First-principles data

## amorphous InGaZnO4 (cooled at 270 K/ps), Ga atom (bonded to 4 O; to 5 O without the defect; 2.42 Å from the defect) at an O vacancy (charge 0; the missing O was bonded to 2 In and 1 Ga; nearest metals In at 1.7 Å, In at 1.8 Å, Ga at 2.4 Å, Ga at 3.5 Å and In at 3.7 Å)
HSE06 on r2SCAN geometries results
remark: such values missed their lab check; a learned potential made the glass; includes a lasting rearrangement of the glass
quadrupole coupling C_Q of ⁷¹Ga: 47.7 MHz